Calculations on the O PKA in IGZO (InGaZnO4) (layered, Ga/Zn-ordered structure, axes b < a < c, bonded to 2 Ga and 2 Zn, 182-atom cell at 0 K, kicked about 3° off [010], 33° from pointing at a bonded neighbour, on a line that passes 0.2 Å from the O atom 3.3 Å ahead, one trajectory after a recoil of 17.2 eV) with r²SCAN molecular dynamics (remark: may be off, as a trajectory didn't conserve energy well; may depend on the k-points and the cell's size) yield a ΔE_pot at 28.59 fs (relative to the pristine crystal) of 11.61 eV, a ΔE_pot at 41.48 fs (relative to the pristine crystal) of 11.07 eV, a ΔE_pot at 63.89 fs (relative to the pristine crystal) of 12.36 eV, a ΔE_pot at 93.38 fs (relative to the pristine crystal) of 12.52 eV, a ΔE_pot at 138.98 fs (relative to the pristine crystal) of 12.41 eV and a ΔE_pot at 209.51 fs (relative to the pristine crystal) of 11.23 eV.
Calculations on the La_{Hf}-H_{i} associate in hafnium oxide (HfO2) [Pca2_1, No. 29] (charge -1, spin 1/2, about C1 symmetry, nucleus: Hf with 7 O at 2.00 to 2.29 Å and 1 H at 2.21 Å, 2.21 Å from the atom with the most spin) with r²SCAN on HSE06 geometries (remark: this charge is never the stable one; the electron may be partly the host's own) yield a Voronoi spin population of the atom of 0.044 electrons.
Calculations on the reaction O3* → O2* + O* on Rh(211) precovered with 1.7 hfac per nm² (1.78 nm² cell, hfac: hexafluoroacetylacetonate) with harmonic transition-state theory on optB88-vdW//rev-vdW-DF2 (remark: the same calculation in rev-vdW-DF2 missed its lab check on clean surfaces' barriers; the layer has a lower arrangement that the search missed; the search may have missed a lower arrangement of the layer) yield a 300 °C reverse rate constant per site at unit coverages, log10(k/s⁻¹) of -9.4 and a log10 of the reactive uptake coefficient at 300 °C, excluding site blocking by the layer of 0.0.
Calculations on Al on Hf's site next to Ti on Hf's site in HfZrO4 [Pc] (polar orthorhombic phase, Hf and Zr in alternate (001) planes, charge 0, spin 1/2, about C1 symmetry) with DD-PBE0 on HSE06 geometries (remark: a lower, rearranged state exists) yield a combined contribution of all aluminum atoms to the net spin magnetisation of -0.01 electrons, a combined contribution of all hafnium atoms to the net spin magnetisation of 0.00 electrons, a combined contribution of all oxygen atoms to the net spin magnetisation of 1.03 electrons, a combined contribution of all titanium atoms to the net spin magnetisation of -0.01 electrons and a combined contribution of all zirconium atoms to the net spin magnetisation of -0.01 electrons.
Calculations on the reaction Ni(Me-amd)* → Ni* + Me-amd* on Si-terminated NiSi2(111) precovered with 15.6 Ni per nm² (1.15 nm² cell, Me-amd: N,N'-dimethylacetamidinate) with optB88-vdW//rev-vdW-DF2 (remark: the same calculation in rev-vdW-DF2 missed its lab check on clean surfaces' barriers; the saddle has no imaginary mode on a rigid slab) yield an activation energy from the adsorbed reactant of 0.45 eV and a reverse Ea relative to isolated adsorbed products of 0.26 eV.
With HISS, we obtain for the H_{i} defect in cubic yttrium oxide [Ia-3, No. 206] (total magnetic moment 1 μB for q = 0 and 0 μB for q = -1, metastable configuration at q = 0) (remark: one charge is never the lowest (negative U); such barriers missed their lab check, and real ones can be far lower) a height of the crossing point above the initial-state minimum in the configuration coordinate diagram, electron capture at q = 0 of 0.86 eV and a Marcus barrier for electron capture in charge state 0 of 1.01 eV.
Calculations on the reaction TiF4* → TiF3* + F* on Al-terminated γ-TiAl(110) precovered with 6.6 C2H5 per nm² (slab cell with a surface area of 1.37 nm²) with RPBE//rev-vdW-DF2 (remark: the surface itself rearranges; the layer rearranges into a higher form than its reference, and a lower one may exist; may include a further rebuilding of the surface; any barrier to entering the layer is left out) yield a transition-state energy referenced to the vapour-phase reactant of 1.64 eV.
Calculations on a Ga atom (with a share of the trapped electrons; neighbours O at 1.86, 1.87 and 1.91 Å; nearest metal Ga at 2.40 Å; 2.39 Å from the defect) at interstitial H (charge -1; as a hydroxyl; nearest metals Ga at 2.3 Å, Ga at 2.4 Å, Ga at 2.4 Å, Zn at 2.7 Å and Ga at 3.1 Å) in amorphous gallium zinc oxide with an atomic Ga:Zn ratio of 5:1 with DFT (r2SCAN) (remark: a learned potential made the glass; metals trap two of the electrons; includes a lasting rearrangement of the glass) yield a number of s electrons gained within the atom's sphere on introducing the defect of 0.11.